Calculated properties

Calculations on an O atom (bonded to 1 In and 2 Ga; 3.33 Å from the defect) at an O vacancy with one H 2.6 Å away (charge -1; as H on metal; the missing O was bonded to 1 Ga and 3 Zn; the metals nearest to the vacant site are Ga at 1.5 Å, Zn at 1.7 Å, Zn at 1.8 Å, Zn at 3.0 Å and Ga at 3.3 Å) in a-In–Ga–Zn–O with cation ratio In:Ga:Zn = 1:3:2 with HSE06 on r2SCAN geometries (remark: such values missed their lab check; a learned potential made the glass; metals trap two of the electrons, and in HSE06 such forms are almost never as stable as charge +1) yield a quadrupole coupling C_Q of ¹⁷O of 4.64 MHz. Calculations on an O atom (bonded to 2 Ga and 1 Zn; 3.75 Å from the defect) at interstitial H (charge +1; as a hydroxyl; nearest metals Ga at 2.5 Å, Zn at 2.5 Å, Zn at 2.8 Å, Ga at 3.0 Å and Zn at 3.3 Å) in non-crystalline Ga-Zn oxide of metal composition Ga:Zn = 1:2 with HSE06 on r2SCAN geometries (remark: such values missed their lab check; a learned potential made the glass; includes a lasting rearrangement of the glass) yield a quadrupole coupling C_Q of ¹⁷O of 5.87 MHz. Calculations on an O atom (bonded to 1 In and 2 Ga; 3.13 Å from the defect) at an O vacancy holding two H (charge 0; as two H on metals; the missing O was bonded to 1 In and 2 Ga; nearest metals Ga at 1.6 Å, Ga at 2.1 Å, In at 2.4 Å, Ga at 3.2 Å and Ga at 3.6 Å) in amorphous In-Ga oxide (In:Ga = 1:5) with HSE06 on r2SCAN geometries (remark: such values missed their lab check; a learned potential made the glass) yield a quadrupole coupling C_Q of ¹⁷O of 4.51 MHz. With LAK on r2SCAN geometries, we obtain for an O atom (bonded to 2 Ga and 1 Zn at 1.83 to 1.99 Å) in amorphous Ga-Zn oxide (Ga:Zn = 1:1) (defect-free, quenched sample 5) (remark: such values missed their lab check; a learned potential made the glass) a quadrupole coupling C_Q of ¹⁷O of 4.29 MHz. With HSE06 on r2SCAN geometries, we obtain for an O atom (bonded to 3 In and 1 Ga; 3.77 Å from the defect) at interstitial H (charge -1; as a hydroxyl; nearest metals Ga at 2.3 Å, Ga at 2.5 Å, Ga at 2.6 Å, Zn at 2.6 Å and In at 2.6 Å) in amorphous In-Ga-Zn oxide (In:Ga:Zn = 2:1:2) (remark: such values missed their lab check; a learned potential made the glass; metals trap two of the electrons, and in HSE06 such forms are almost never as stable as charge +1; includes a lasting rearrangement of the glass) a quadrupole coupling C_Q of ¹⁷O of 2.64 MHz. Calculations on an O atom (bonded to 1 Ga and 3 Zn at 1.82 to 2.07 Å) in a-In–Ga–Zn–O with cation ratio In:Ga:Zn = 1:3:6 (defect-free quenched configuration #6) with LAK on r2SCAN geometries (remark: such values missed their lab check; a learned potential made the glass; the sign means little, as η is near 1) yield a quadrupole coupling C_Q of ¹⁷O of -1.95 MHz. Calculations on an O atom (bonded to 2 In, 1 Ga and 1 Zn; 3.68 Å from the defect) at an O vacancy (charge 0; the missing O was bonded to 1 In and 2 Ga; nearest metals In at 1.6 Å, Ga at 1.8 Å, Ga at 2.1 Å, In at 2.9 Å and In at 3.6 Å) in a-In–Ga–Zn–O with cation ratio In:Ga:Zn = 2:3:1 with r2SCAN meta-GGA (remark: such values missed their lab check; a learned potential made the glass) yield a quadrupole coupling C_Q of ¹⁷O of 3.26 MHz and a field-gradient asymmetry η of 0.38. Calculations on an O atom (bonded to 1 In and 2 Zn; to 1 In and 3 Zn without the defect; 3.80 Å from the defect) at interstitial H (charge +1; as a hydroxyl; nearest metals Zn at 2.3 Å, Zn at 2.4 Å, Zn at 2.5 Å, Zn at 2.8 Å and In at 3.3 Å) in amorphous In-Zn oxide (In:Zn = 1:3) with r2SCAN meta-GGA (remark: such values missed their lab check; a learned potential made the glass; includes a lasting rearrangement of the glass; the sign means little, as η is near 1) yield a quadrupole coupling C_Q of ¹⁷O of -3.65 MHz and a field-gradient asymmetry η of 0.98. Calculations on an O atom (bonded to 3 Ga and 1 Zn at 1.86 to 2.20 Å) in non-crystalline Ga-Zn oxide of metal composition Ga:Zn = 5:1 (defect-free quenched configuration #3) with r2SCAN with semicore states (remark: such values missed their lab check; a learned potential made the glass) yield a quadrupole coupling C_Q of ¹⁷O of 3.37 MHz. Calculations on an O atom (bonded to 2 In and 2 Ga; 3.18 Å from the defect) at an O vacancy holding one H (charge -1; as H on metal; the missing O was bonded to 3 Ga; nearest metals Ga at 1.6 Å, In at 2.2 Å, Ga at 2.3 Å, Ga at 2.9 Å and Ga at 3.4 Å) in non-crystalline In-Ga oxide of metal composition In:Ga = 1:2 with r2SCAN meta-GGA (remark: such values missed their lab check; a learned potential made the glass; metals trap two of the electrons, and in HSE06 such forms are almost never as stable as charge +1) yield a quadrupole coupling C_Q of ¹⁷O of 1.70 MHz and a field-gradient asymmetry η of 0.77. With LAK on r2SCAN geometries, we obtain for an O atom (neighbours In at 2.18 Å (which has 5 O), In at 2.26 Å (6 O), In at 2.28 Å (6 O), In at 2.32 Å (5 O); 2.53 Å from the defect) at an O vacancy (charge +2; the missing O was bonded to 4 In; nearest metals In at 2.3 Å, In at 2.4 Å, In at 2.6 Å, In at 2.7 Å and Ga at 3.3 Å) in a-In–Ga–Zn–O with cation ratio In:Ga:Zn = 3:2:1 (remark: such values missed their lab check; a learned potential made the glass; the structure isn't a minimum in HSE06) a quadrupole coupling C_Q of ¹⁷O of 4.39 MHz and a field-gradient asymmetry η of 0.23. Calculations on an O atom (bonded to 3 In at 2.03 to 2.09 Å) in non-crystalline In-Zn oxide of metal composition In:Zn = 5:1 (defect-free quenched configuration #7) with LAK on r2SCAN geometries (remark: such values missed their lab check; a learned potential made the glass) yield a quadrupole coupling C_Q of ¹⁷O of 4.77 MHz. With r2SCAN meta-GGA, we obtain for an O atom (bonded to 2 In and 2 Zn; 3.74 Å from the defect) at an O vacancy with one H 2.2 Å away (charge -1; as H on metal; the missing O was bonded to 1 Ga and 2 Zn; the metals nearest to the vacant site are Zn at 1.6 Å, Ga at 1.7 Å, Zn at 1.7 Å, Zn at 2.7 Å and Zn at 3.3 Å) in InGaZnO$_4$ in the amorphous phase (remark: such values missed their lab check; a learned potential made the glass; it may ionize in a larger cell; metals trap two of the electrons, and in HSE06 such forms are almost never as stable as charge +1) a quadrupole coupling C_Q of ¹⁷O of -3.10 MHz and a field-gradient asymmetry η of 0.10. With r2SCAN meta-GGA, we obtain for an O atom (bonded to 3 In and 1 Zn; 2.59 Å from the defect) at interstitial H (charge +1; as a hydroxyl; nearest metals Zn at 2.4 Å, Zn at 2.4 Å, In at 2.6 Å, Ga at 2.7 Å and In at 2.9 Å) in a-In–Ga–Zn–O with cation ratio In:Ga:Zn = 5:1:6 (remark: such values missed their lab check; a learned potential made the glass) a quadrupole coupling C_Q of ¹⁷O of 2.09 MHz and a field-gradient asymmetry η of 0.28. Calculations on an O atom (bonded to 1 Ga and 3 Zn; to 1 Ga and 2 Zn without the defect; 3.10 Å from the defect) at an O vacancy (charge 0; the missing O was bonded to 4 Zn; nearest metals Zn at 1.3 Å, Zn at 1.7 Å, Zn at 1.8 Å, Zn at 2.9 Å and Zn at 3.5 Å) in non-crystalline Ga-Zn oxide of metal composition Ga:Zn = 1:5 with HSE06 on r2SCAN geometries (remark: such values missed their lab check; a learned potential made the glass; the sign means little, as η is near 1) yield a quadrupole coupling C_Q of ¹⁷O of -3.07 MHz. With r2SCAN meta-GGA, we obtain for an O atom (bonded to 4 In; 2.80 Å from the defect) at interstitial H (charge +1; as a hydroxyl; nearest metals Zn at 2.4 Å, In at 2.7 Å, In at 2.7 Å, Zn at 2.9 Å and Zn at 3.0 Å) in a-In–Ga–Zn–O with cation ratio In:Ga:Zn = 2:1:3 (remark: such values missed their lab check; a learned potential made the glass; the sign means little, as η is near 1) a quadrupole coupling C_Q of ¹⁷O of -3.41 MHz and a field-gradient asymmetry η of 0.98. Calculations on an O atom (bonded to 2 In and 1 Ga at 1.82 to 2.14 Å) in a-In–Ga–Zn–O with cation ratio In:Ga:Zn = 4:1:1 (defect-free quenched configuration #5) with LAK on r2SCAN geometries (remark: such values missed their lab check; a learned potential made the glass; the sign means little, as η is near 1) yield a quadrupole coupling C_Q of ¹⁷O of -4.51 MHz. Calculations on an O atom (neighbours Ga at 1.84 Å (which has 4 O), Ga at 1.90 Å (4 O), In at 2.14 Å (5 O); 2.1 Å from the defect) at an O vacancy (charge +2; the missing O was bonded to 1 In, 2 Ga and 1 Zn; nearest metals In at 1.9 Å, Ga at 2.2 Å, Zn at 2.2 Å, Ga at 2.3 Å and Zn at 2.9 Å) in amorphous In-Ga-Zn oxide (In:Ga:Zn = 2:1:1) with r2SCAN meta-GGA (remark: such values missed their lab check; a learned potential made the glass) yield a quadrupole coupling C_Q of ¹⁷O of 3.78 MHz and a field-gradient asymmetry η of 0.49. Calculations on an O atom (bonded to 1 In, 1 Ga and 2 Zn at 1.88 to 2.37 Å) in a-In–Ga–Zn–O with cation ratio In:Ga:Zn = 1:2:1 (defect-free quenched configuration #5) with r2SCAN with semicore states (remark: such values missed their lab check; a learned potential made the glass) yield a quadrupole coupling C_Q of ¹⁷O of -2.55 MHz. Calculations on an O atom (bonded to 3 In and 1 Zn; 2.55 Å from the defect) at an O vacancy (charge 0; the missing O was bonded to 3 In and 1 Zn; nearest metals Zn at 1.7 Å, In at 2.0 Å, In at 2.2 Å, In at 2.8 Å and Zn at 3.0 Å) in a-In–Ga–Zn–O with cation ratio In:Ga:Zn = 5:1:3 with HSE06 on r2SCAN geometries (remark: such values missed their lab check; a learned potential made the glass; it may ionize in a larger cell) yield a quadrupole coupling C_Q of ¹⁷O of 3.78 MHz. With r2SCAN meta-GGA, we obtain for an O atom (bonded to 1 In and 2 Zn; 3.26 Å from the defect) at interstitial H (charge +1; as a hydroxyl; nearest metals Zn at 2.4 Å, In at 2.6 Å, Zn at 2.8 Å, In at 2.9 Å and In at 2.9 Å) in non-crystalline In-Zn oxide of metal composition In:Zn = 2:1 (remark: such values missed their lab check; a learned potential made the glass) a quadrupole coupling C_Q of ¹⁷O of -1.88 MHz and a field-gradient asymmetry η of 0.76. With LAK on r2SCAN geometries, we obtain for an O atom (bonded to 2 Ga and 1 Zn at 1.85 to 1.98 Å) (the lower in coupling of 2 such) in non-crystalline Ga-Zn oxide of metal composition Ga:Zn = 2:1 (defect-free quenched configuration #3) (remark: such values missed their lab check; a learned potential made the glass) a quadrupole coupling C_Q of ¹⁷O of 3.51 MHz. With LAK on r2SCAN geometries, we obtain for an O atom (bonded to 3 In at 2.05 to 2.07 Å) in a-In–Ga–Zn–O with cation ratio In:Ga:Zn = 1:1:2 (defect-free quenched configuration #7) (remark: such values missed their lab check; a learned potential made the glass) a quadrupole coupling C_Q of ¹⁷O of 4.51 MHz. With r2SCAN meta-GGA, we obtain for an O atom (bonded to 1 In and 3 Zn; to 1 In and 4 Zn without the defect; 3.25 Å from the defect) at an O vacancy holding one H (charge -1; as H on metal; the missing O was bonded to 1 In and 3 Zn; nearest metals Zn at 1.9 Å, Zn at 2.0 Å, Zn at 2.1 Å, In at 2.6 Å and Zn at 3.1 Å) in non-crystalline In-Zn oxide of metal composition In:Zn = 1:5 (remark: such values missed their lab check; a learned potential made the glass; metals trap two of the electrons, and in HSE06 such forms are almost never as stable as charge +1) a quadrupole coupling C_Q of ¹⁷O of -2.12 MHz and a field-gradient asymmetry η of 0.76. Calculations on an O atom (bonded to 1 In and 2 Ga; 3.97 Å from the defect) at an O vacancy holding one H (charge +1; as H on metal; the missing O was bonded to 3 In and 1 Ga; nearest metals In at 2.0 Å, In at 2.1 Å, Ga at 2.4 Å, In at 2.6 Å and In at 3.8 Å) in non-crystalline In-Ga oxide of metal composition In:Ga = 1:1 with r2SCAN meta-GGA (remark: such values missed their lab check; a learned potential made the glass) yield a quadrupole coupling C_Q of ¹⁷O of 4.18 MHz and a field-gradient asymmetry η of 0.26. Calculations on an O atom (bonded to 3 In; 3.92 Å from the defect) at an O vacancy with one H 3.2 Å away (charge -1; as H on metal; the missing O was bonded to 4 In; the metals nearest to the vacant site are In at 1.8 Å, In at 1.8 Å, In at 2.4 Å, In at 3.8 Å and In at 3.8 Å) in non-crystalline In-Ga oxide of metal composition In:Ga = 3:1 with HSE06 on r2SCAN geometries (remark: such values missed their lab check; a learned potential made the glass; metals trap two of the electrons, and in HSE06 such forms are almost never as stable as charge +1) yield a quadrupole coupling C_Q of ¹⁷O of 3.20 MHz. Calculations on an O atom (bonded to 3 In; 2.05 Å from the defect) at interstitial H (charge -1; as a hydroxyl; nearest metals In at 2.5 Å, In at 2.6 Å, In at 2.7 Å, In at 2.9 Å and In at 3.0 Å) in In$_2$O$_3$ in the amorphous phase with HSE06 on r2SCAN geometries (remark: such values missed their lab check; a learned potential made the glass; it may ionize in a larger cell; metals trap two of the electrons, and in HSE06 such forms are almost never as stable as charge +1) yield a quadrupole coupling C_Q of ¹⁷O of 3.70 MHz. With r2SCAN meta-GGA, we obtain for an O atom (bonded to 1 In, 1 Ga and 1 Zn; 3.82 Å from the defect) at interstitial H (charge +1; as a hydroxyl; nearest metals In at 2.3 Å, In at 2.6 Å, In at 2.7 Å, In at 2.9 Å and In at 3.3 Å) in amorphous In-Ga-Zn oxide (In:Ga:Zn = 3:1:1) (remark: such values missed their lab check; a learned potential made the glass; includes a lasting rearrangement of the glass) a quadrupole coupling C_Q of ¹⁷O of 5.57 MHz and a field-gradient asymmetry η of 0.41. Calculations on an O atom (bonded to 3 Ga at 1.87 to 1.91 Å) in amorphous Ga2O3 (defect-free, quenched sample 8) with r2SCAN with semicore states (remark: such values missed their lab check; a learned potential made the glass) yield a quadrupole coupling C_Q of ¹⁷O of 6.18 MHz. Calculations on an O atom (bonded to 1 In and 3 Zn; to 2 In and 2 Zn without the defect; 3.62 Å from the defect) at interstitial H (charge -1; as a hydroxyl; nearest metals In at 2.5 Å, In at 2.6 Å, In at 2.8 Å, In at 2.9 Å and In at 3.3 Å) in non-crystalline In-Zn oxide of metal composition In:Zn = 1:2 with LAK on r2SCAN geometries (remark: such values missed their lab check; a learned potential made the glass; metals trap two of the electrons, and in HSE06 such forms are almost never as stable as charge +1; includes a lasting rearrangement of the glass) yield a quadrupole coupling C_Q of ¹⁷O of -1.92 MHz. Calculations on an O atom (bonded to 3 In and 1 Ga at 1.90 to 2.52 Å) in non-crystalline In-Ga oxide of metal composition In:Ga = 2:1 (defect-free quenched configuration #7) with r2SCAN with semicore states (remark: such values missed their lab check; a learned potential made the glass; the sign means little, as η is near 1) yield a quadrupole coupling C_Q of ¹⁷O of 3.19 MHz. Calculations on an O atom (bonded to 4 In; 3.08 Å from the defect) at interstitial H (charge -1; as H on metal; nearest metals In at 1.8 Å, In at 2.6 Å, In at 2.9 Å, In at 3.0 Å and In at 3.1 Å) in a-In–Ga–Zn–O with cation ratio In:Ga:Zn = 10:1:1 with r2SCAN meta-GGA (remark: such values missed their lab check; a learned potential made the glass; the structure isn't a minimum in HSE06; usually not the lowest form at this charge) yield a quadrupole coupling C_Q of ¹⁷O of -2.64 MHz and a field-gradient asymmetry η of 0.51.